DFT results

## Bi2SSe2 (space group Pnma), (010) surface plane, film thickness 8.1 Å
HSE06 results
mean NN distance: 2.620 angstrom
film thickness measured between the outermost atomic centers: 7.383 angstrom
shortest interatomic distance: 2.536 angstrom

## HfMoO4 (space group Cmmm)
r²SCAN+rVV10 results
net magnetization: 0.33 μ_B/atom

## HfMo2O12TiZr2 (space group P1)
r2SCAN results
net magnetization: 0.22 μ_B/atom

## tetragonal barium titanate (space group P4mm), Rb incorporated on the Ba sublattice (RbBa), sublattice concentration 1/8
r2SCAN results
remark: doubtful: two programs disagree under PBEsol
substitutional energy: 5.05 eV

## FeHf4 (space group I4/m), (100) surface plane, film thickness 3.8 Å
r²SCAN+rVV10 results
remark: doubtful: it includes the strain energy of another functional's geometry
surface energy σ: 2.29 J/m²

## Ag7Cu (space group Cmmm), (100) surface plane, film thickness 19.4 Å
r2SCAN results
work function φ: 4.21 eV

## AgAuF6 (space group P312), Cl incorporated on the F sublattice (ClF), sublattice concentration 1/18
PBEsol results
computed largest spacing between adjacent energy levels near the Fermi level: 0.428 eV
computed E_gap (HOMO-LUMO): 0.428 eV

## CrRh8 (space group I4/mmm)
r2SCAN results
ΔH_f: -0.03 eV/atom